SrPdPtSi<sub>2</sub> in I-4m2, no. 119; r²SCAN; interband ε2 (0.5 eV): 54; interband ε2 (0.75 eV): 48; interband ε2 (1 eV): 27; interband ε2 (1.25 eV): 17; interband ε2 (1.5 eV): 11; interband ε2 (2 eV): 8.8
Ag<sub>2</sub>SnSe<sub>2</sub> in R-3m, no. 166; r²SCAN; interband ε2 (3 eV): 21; interband ε2 (5 eV): 6.5
Ru<sub>2</sub>DyP<sub>2</sub> in I4/mmm; r²SCAN; interband ε2 (0.5 eV): 27; interband ε2 (0.75 eV): 23; interband ε2 (1 eV): 25; interband ε2 (1.25 eV): 21; interband ε2 (1.5 eV): 16; interband ε2 (2 eV): 14
La2Pd4AgGe3 in P-4m2; r²SCAN; interband ε2 (0.5 eV): 76; interband ε2 (0.75 eV): 45; interband ε2 (1 eV): 23; interband ε2 (1.25 eV): 19; interband ε2 (1.5 eV): 15; interband ε2 (2 eV): 12
TiFeCoNi in Pmmm, no. 47; r²SCAN; interband ε2 (3 eV): 23; interband ε2 (5 eV): 8.2
Ru<sub>2</sub>HfSn in P4/mmm, no. 123; r²SCAN; interband ε2 (0.5 eV): 51; interband ε2 (0.75 eV): 30; interband ε2 (1 eV): 21; interband ε2 (1.25 eV): 21; interband ε2 (1.5 eV): 18; interband ε2 (2 eV): 16
NiZn4 in I4/m; r²SCAN; interband ε2 (3 eV): 16; interband ε2 (5 eV): 6.4
YPdGa2 in Cmcm; r²SCAN; interband ε2 (0.5 eV): 32; interband ε2 (0.75 eV): 25; interband ε2 (1 eV): 29; interband ε2 (1.25 eV): 31; interband ε2 (1.5 eV): 25; interband ε2 (2 eV): 18